DFT results

| Compound | Space group | Case | measured | Theory | Remark | CBM depth below vacuum [eV] |
|---|---|---|---|---|---|---|
| chalcopyrite CuTlSe₂ | - | (110) slab, d_slab = 4.1 Å | - | LDA | - | 4.74 |
| α-Ga₂O₃ | R3̄c, rhombohedral | (0001) slab, d_slab = 9.0 Å | Ga2O3 (C2/m): electron affinity = 4 eV (approximate) | HSE06@PBE | - | 3.61 |
| BiSbS₃ | Pnma, orthorhombic | 2D slab, 1-layer | - | RPBE+D3 | - | 4.01 |
| Cu₄OSe | P4̄3m, cubic | (110) slab, d_slab = 6.6 Å | - | r²SCAN+rVV10 | - | 4.57 |
| W₃S₅Se | - | 2D slab | - | PBE | doubtful | 3.49 |
| In3PSb2 | Imm2 | (010) surface, 6.7 Å film | - | PBEsol | - | 4.54 |
| Mo2S3Te | Cm | sheet, 2 layers | - | LDA | - | 4.25 |
| ordered Hf₀.₆Zr₀.₄S₂ | C2/m, monoclinic | 2D slab, 1-layer | - | LDA | - | 5.48 |
| Bi₂O₂Se | I4/mmm, tetragonal | (101) slab, d_slab = 11.1 Å | - | PW91 | - | 3.04 |
| PbSiCS | R3m, rhombohedral | 2D slab, 1-layer | - | PBE+D3(BJ) | doubtful | 3.93 |
| Cu₂InAlO₄ | C2/m, monoclinic | (010) slab, d_slab = 6.2 Å | - | PBE | - | 4.37 |
| ordered Mo₀.₅W₀.₅Te₂ | - | 2D slab | - | r2SCAN | - | 3.84 |
| AgInGe2O6 | R-3 | (11-20) surface, 10.4 Å film | - | AM05 | - | 5.51 |
| SiO₂ | - | film with its surfaces parallel to the (001) planes, slab thickness of about 9 Å | - | PBE | - | 4.37 |
| ScBiSb₂Te₆ | - | neutral Te vacancy (site 3 of 6) in a sheet, 20-atom supercell | - | PBEsol | doubtful | 4.48 |
| BiSbSe₂Te | R3m, rhombohedral | 2D slab, 1-layer | - | LDA | - | 5.01 |
| Hf₂ZrS₃Se₃ | Cm, monoclinic | 2D slab, 3-layer-thick film | - | LDA | - | 5.47 |
| MgCdHgTe3 | Imm2 | (010) surface, 6.9 Å film | - | PBEsol | - | 3.87 |
| orthorhombic BaCl₂ | Pnma, orthorhombic | (010) slab, d_slab = 7.1 Å | - | HSE06@PBE | - | 1.85 |
| ordered CdS₀.₅Se₀.₅ | P3m1, trigonal | (112̄0) slab, d_slab = 4.3 Å | - | HSE06@PBE | - | 3.60 |
| CsKSnCl₆ | F4̄3m, cubic | (110) slab, d_slab = 7.4 Å | - | PBE | - | 4.49 |
| TiWO₅ | Pmn2₁, orthorhombic | (100) slab, d_slab = 5.7 Å | - | PBE | - | 5.17 |
| ordered Mg₀.₂Zn₀.₈S | - | film with its surfaces parallel to the (112̄0) planes, ≈8-Å-thick layer with the outermost S substituted by Te, indices in the ordered crystal's lattice basis | - | revPBE | - | 3.13 |
| In₆SbAs₂P₃ | P31m, trigonal | (101̄0) slab, d_slab = 19.5 Å | - | PBEsol | - | 4.34 |
| BiSbSTe₂ | R3m, rhombohedral | 2D slab, 1-layer | - | PBE+D3(BJ) | doubtful | 4.83 |
| In4AlSb5 | Cm | (010) surface, 4.6 Å film | - | r2SCAN | - | 3.68 |
| LiInO2 | I41/amd | (110) surface, 9.2 Å film | - | rVV10 | - | 4.10 |
| Sn₃Ge₅S₄Se₄ | Pm, monoclinic | 2D slab, 1-layer | - | PBE0@PBE | doubtful | 3.46 |
| In2SeS | P-3m1 | sheet, 1 layer | - | LDA | doubtful | 4.48 |
| InAlO₃ | R3m, rhombohedral | (112̄0) slab, d_slab = 9.7 Å | - | PBEsol | - | 4.37 |
| YScInN₃ | I4mm, tetragonal | (110) slab, d_slab = 4.7 Å | - | LDA | - | 3.33 |
| InGaAsSb | R3m, rhombohedral | (112̄0) slab, d_slab = 6.5 Å | - | PBEsol | - | 4.73 |